Computed values

formula, space group, system, functional, remark, result
Ti3MoRu2, P4/mmm, "(110) surface, 8.7 Å film", BEEF-vdW, -, work function 4.57 eV
ilmenite-type MgTiO3, -, "Lu_Ti defect, 1 out of 8", DFT-LDA, -, net spin moment of the cell 0.999 μB; largest spin moment on one atom 0.093 μB
Mg3La4Sc, -, "(110) slab, ~11 Å thick, outermost La replaced by Y", r2SCAN meta-GGA, -, work function 3.30 eV
tetragonal Pd5AuCu2, I4/mmm, "N_i^{0} defect, 32-atom simulation cell, with respect to the elemental phases", vdW-DF2, doubtful: it includes the strain energy of another functional's geometry, defect formation energy 3.23 eV
tetragonal La2Rh3ZnSi4, P-4m2, "V_Zn^{0} defect, 40-atom simulation cell, with respect to the elemental phases", MS-B86bl, doubtful: it includes the strain energy of another functional's geometry, defect formation energy 1.34 eV
trigonal Zr6FeAs2, P31m, -, HSEsol, -, density of states within about 0.4 eV of the Fermi level 0.651 states/eV per atom
monoclinic Pt3S2Se2Te2, Cm, "V_Se^{0} defect (site 2 of 2), periodic cell with 36 atoms", HSEsol, -, density of states within about 0.4 eV of the Fermi level 0.207 states/eV per atom
(100) tetragonal EuGa4 surface, I4/mmm, 8.6 Å thick layer, DFT (PBEsol), -, net moment 1.38 μB per atom
CaRhAsF, P4/nmm, "(101) surface, 10.8 Å film", SOGGA, -, density of states within about 0.2 eV of the Fermi level 0.236 states/eV per atom
beta-SnB4O7, -, "Al_B defect (site 1 of 2), 1 out of 16", DFT (PBEsol), -, substitution energy -0.34 eV
BiTeO3I, P21/c, -, HSE06+D3, -, calculated widest gap near the Fermi level 3.422 eV; calculated gap between filled and empty levels 3.422 eV
monoclinic CoC4N2H8O4, C2/m, "H_i^{0} defect, periodic cell with 38 atoms", r2SCAN+D3(BJ), -, largest shift of a host atom 0.836 Å